First-principles data

Formula  Symmetry  Case  Functional  Remark  Result
Cu2GaAl3  P-4m2  -  GGA-PBEsol  -  C33 177.1 GPa; C44 65.96 GPa; direction-averaged Drude plasma frequency 7.954 eV; basal-plane Drude plasma energy ħω_p 8.042 eV; intraband plasma frequency ωp (E ∥ c) 7.774 eV; orientationally averaged ρλ figure of merit 9.308 10⁻¹⁶ Ω m²
hexagonal TiNi₂Si  P6₃/mmc  -  AM05  -  atomic volume 12.2 Å^3/atom
tetragonal AuAlS₂  I4/mcm  -  HSE  -  lowest optical phonon frequency at Γ (imaginary shown as negative) -262.0 cm^-1
trigonal BeHgZnS₃  P3m1  -  DFT-LDA  -  calculated band gap Eg 0.94 eV
MgCd3Te4  P3m1  -  optB86b-vdW  -  atomic volume 34.9 Å^3/atom
trigonal GaSiO₃  P-31m  [0001], [11-20] shear strain component = +1.5%  r²SCAN+D4  -  lowest optical phonon frequency at Γ (imaginary shown as negative) 190.2 cm^-1; relative permittivity εr (electronic contribution, averaged over directions) 3.294; directionally averaged long-wavelength refractive index 1.815
MgZn3S2Se2  Fmm2  -  GGA-PBEsol  -  E_form -0.87 eV atom⁻¹
cubic antiperovskite Ba₃SnO  -  -  GGA-PBEsol  -  lowest optical phonon frequency at Γ (imaginary shown as negative) 40.40 cm^-1
NbCu3  I4/mmm  -  DFT-LDA  -  E_form 0.08 eV atom⁻¹
orthorhombic W₂AuPd₃  Pmm2  uniaxial [001] strain of +2.4%, laterally clamped  EAM (force field)  without LO-TO splitting  highest-frequency Γ mode without LO–TO splitting 167 cm^-1
tetragonal Mg₆In₂C  P4/mmm  -  HSE  -  E_form 0.00 eV atom⁻¹
La2InFeO6  R-3  -  LDA (VWN)  not the ground state  net magnetization 0.50 μB/atom
tetragonal Cs₂HfBr₅I  I4mm  ε_[110] = +2%, uniaxial  HSE  -  calculated Eg (direct) 3.793 eV
tetragonal In₂Al₂PAs₃  P-4m2  constrained to the In₂Al₂PSb₃ lattice  r²SCAN  -  average nearest-neighbor distance ⟨dNN⟩ 2.659 Å; mean distance between the arsenic site and the 4 closest atoms 2.682 Å
monoclinic Y₂Ag₂Se₃S  Cm  -  MVS  -  calculated band gap Eg 2.42 eV
ZrGaCd2  I4/mmm  -  GGA-PBEsol  -  calculated band gap Eg 0.00 eV